DFT results

compound; space group; case; method; polarization contrast ratio of the wire grid at a wavelength of 210 nm [dB]; WGP transmittance T at λ = 210 nm [%]
HoGa; Cmcm; gap: HSE06, wavelength: 210, period: 100, width: 30, height: 150; Meep, on r2SCAN; 24.1; 38